Task: estimate the r2SCAN+rVV10 result for a free-standing (110) film of 4 cation layers cut from α-PbO2-type (Pbcn) TiO2 (indexed on a 4.5 × 5.5 × 4.9 Å cell, with 2 H2O taken up on each face per 35 Å² cell) (remark: not checked against measurements).
Answer: mean cation Bader charge in cation layer 1 (counted from the surface, mean of both faces) 2.35 e and mean cation Bader charge in cation layer 2 (counted from the surface, mean of both faces) 2.35 e